Formula; Symmetry; Functional; Result
TiNbV2Pd12; I4/mmm; MACE-MPA-0 (machine-learned potential); "GH 97.08 GPa; VRH Young's modulus 246.9 GPa; C11 323.5 GPa; C12 87.94 GPa; C13 131.5 GPa; C33 274.1 GPa"
Co2WSi3; P-4m2, no. 115; PET-OMat-S (machine-learned potential); "GH 83.83 GPa; VRH Young's modulus 220.5 GPa; C11 318.3 GPa; C12 118.7 GPa; C13 150.9 GPa; C33 313.1 GPa"
Cr2FePtNi2; P4mm, no. 99; MACE-MPA-0 (machine-learned potential); "GH 89.76 GPa; VRH Young's modulus 228.9 GPa; C11 291.3 GPa; C12 50.25 GPa; C13 145.5 GPa; C33 286.6 GPa"
SrCaAgN; Cmcm, no. 63; SevenNet-l3i5 (machine-learned potential); "GH 22.63 GPa; VRH Young's modulus 57.15 GPa; Poisson's ratio (Voigt–Reuss–Hill average) 0.262; longitudinal acoustic velocity (polycrystalline average) 3.966 km s⁻¹; transverse sound velocity vt of the polycrystalline aggregate 2.251 km s⁻¹; ΘD (elastic) 261.3 K"
Y4SnPTe2; Imma, no. 74; PET-OMAD-S (machine-learned potential); "GH 35.68 GPa; VRH Young's modulus 90.95 GPa; Poisson's ratio (Voigt–Reuss–Hill average) 0.274; longitudinal acoustic velocity (polycrystalline average) 4.424 km s⁻¹; transverse sound velocity vt of the polycrystalline aggregate 2.466 km s⁻¹; ΘD (elastic) 272.8 K"
CdBe2S2Se; R3m, no. 160; PET-OMAD-S (machine-learned potential); "GH 31.37 GPa; VRH Young's modulus 81.76 GPa; C11 100.1 GPa; C12 43.78 GPa; C13 44.33 GPa; C33 176.6 GPa"
BeMg2SeTe2; Imm2, no. 44; SevenNet-0+D3(BJ) (machine-learned potential); "GH 12.85 GPa; VRH Young's modulus 35.49 GPa; Poisson's ratio (Voigt–Reuss–Hill average) 0.381; longitudinal acoustic velocity (polycrystalline average) 4.034 km s⁻¹; transverse sound velocity vt of the polycrystalline aggregate 1.772 km s⁻¹; ΘD (elastic) 199.8 K"
ScHf4Fe5; P4/mmm, no. 123; MACE-MPA-0 (machine-learned potential); "GH 82.59 GPa; VRH Young's modulus 208.3 GPa; C11 278.3 GPa; C12 78.31 GPa; C13 78.11 GPa; C33 281.5 GPa"